Computed values

DFT (PBEsol) run on N3TiZr2 (space group P2_1/m), (010)-plane biaxial strain: +1% finished: density of states within about 0.4 eV of the Fermi energy = 0.367 states/eV per atom, strain energy Es = 3.484 meV atom⁻¹, half-trace of the in-plane stress tensor (compression negative) = 5.069 GPa